Calculated properties

Crystal, Case, Method, Deformation energy of the surface [eV], Adsorbate strain energy (distortion/interaction analysis) [eV], "Interaction energy (E_int) of the distorted fragments, adsorbate and surface [eV]", Change in nonlocal dispersion energy on adsorption [eV]
"SiMe3(NHSiMe3) adsorbed on Ru(0001), with a full layer of H in fcc hollows", "coverage 0.99 per nm², intact", r2SCAN+rVV10, 0.00, 0.05, -0.68, -0.58